Computed values

## α-cristobalite SiO2(101) with 4.9 single silanols per nm², surface O atom (bonded to 2 Si, and to Sr of the adsorbate; 1.8 Å below the adsorbate-free surface's top heavy atom) beside reacted Sr(C5Me5)2 (split into C10H15Sr (on O) and C10H16 (with H from the slab, with no bond to the surface)), coverage 0.61 per nm²
r2SCAN+rVV10 results
remark: other products may be lower
smallest bond length d(O–Si): 1.63 Å
length of the longest oxygen–silicon bond: 1.64 Å
distance from surface O to the bonded Sr atom of the adsorbate: 2.81 Å